{"formula": "orthorhombic TiAgCoCu", "sg": "Pmmm, No. 47", "case": "at the lattice parameters of TiRhCoCu", "xc": "BLYP", "magnetic moment [μB/atom]": 0.00}
{"formula": "hcp copper", "sg": "P63/mmc, No. 194", "case": "(0001) plane strained biaxially by +1.5%", "xc": "r2SCAN", "lowest optical phonon at the zone centre (negative if imaginary) [cm⁻¹]": 122.6}
{"formula": "trigonal KWOsO6", "sg": "P312, No. 149", "xc": "LDA+U", "largest spin moment on one atom [μB]": 1.455}
{"formula": "hexagonal BaPt3Cu2", "sg": "P6/mmm, No. 191", "xc": "PBEsol", "elastic constant C33 [GPa]": 247.7, "elastic constant C44 [GPa]": 62.84, "Poisson's ratio (Hill average)": 0.305, "longitudinal speed of sound in a polycrystal [km/s]": 4.195, "transverse speed of sound in a polycrystal [km/s]": 2.220, "elastic Debye temperature [K]": 284.1}
{"formula": "orthorhombic V3PbC", "sg": "Cmcm, No. 63", "case": "P = 16 GPa", "xc": "PBEsol", "calculated band gap [eV]": 0.00}
{"formula": "tetragonal Sr2Ca2Sb2S", "sg": "I4/mmm, No. 139", "case": "[001], [110] shear strain component = +4.5%", "xc": "MS-PBEl", "electron effective mass [m_e]": 0.29}
{"formula": "monoclinic BaTeBr6", "sg": "C2/m, No. 12", "xc": "PBEsol", "mean distance from the Br site to its first shell of neighbours [Å]": 2.712}
{"formula": "orthorhombic ordered HgSe0.6Te0.4", "sg": "Imm2, No. 44", "xc": "Stillinger-Weber (force field)", "volume [Å³/atom]": 30.3}
{"formula": "orthorhombic InRuGa", "sg": "Cmcm, No. 63", "xc": "r2SCAN", "density [g/cm³]": 9.623, "mean distance to the nearest neighbour [Å]": 2.666, "lattice constant a [Å]": 4.579, "lattice constant c [Å]": 4.719}
{"formula": "tetragonal LiNbCoAl", "sg": "P4/nmm, No. 129", "xc": "sX-LDA", "calculated band gap [eV]": 0.00}
{"formula": "tetragonal Mg2Zr2Sc", "sg": "I4/mmm, No. 139", "xc": "PBEsol", "density of states within about 0.2 eV of the Fermi level [states/eV per atom]": 0.863, "shear modulus (Hill average) [GPa]": 34.82, "Young's modulus (Hill average) [GPa]": 88.52, "elastic constant C11 [GPa]": 108.4, "elastic constant C12 [GPa]": 39.96, "elastic constant C13 [GPa]": 49.24}
{"formula": "NbCo3Al2", "sg": "P4/mmm", "xc": "r2SCAN-L", "calculated band gap [eV]": 0.00}
{"formula": "rhombohedral RbScSSe", "sg": "R3m, No. 160", "xc": "MS2", "formation energy [eV/atom]": -1.82}
{"formula": "monoclinic C8H7NO2", "sg": "P21, No. 4", "case": "P = 0.5 GPa", "xc": "GW (G0W0 from r2SCAN)", "calculated band gap [eV]": 4.60}
{"formula": "tetragonal Li4Cu3", "sg": "I4/mmm, No. 139", "xc": "PET-OMat-S (machine-learned potential)", "lowest optical phonon at the zone centre (negative if imaginary) [cm⁻¹]": 37.96}
{"formula": "tetragonal BaIr2B2", "sg": "I4/mmm, No. 139", "xc": "PBEsol", "density of states within about 0.2 eV of the Fermi level [states/eV per atom]": 0.254}